Computed values

formula & symmetry & method & calculated band gap [eV] \\
\hline
GeSiO₄ & P2₁ & HSE06@PBE & 6.2 \\